Calculations on Sr4SeS3 [Pm-3m, no. 221] with r2SCANh (remark: doubtful: it includes the strain energy of another functional's geometry) yield an energy of mixing ΔE_mix (reference states: SrS and SrSe, both in space group Fm-3m) of 10.95 meV atom⁻¹.